First-principles data

* Sc-substituted AlN in the zinc blende structure, with a Sc cation site fraction of 58.3%, zero stress, one Sc28Al20N48 special quasirandom structure (SQS): r2SCAN+rVV10 (remark: not checked against measurements) energy relative to the rock salt phase 247.7 meV per formula unit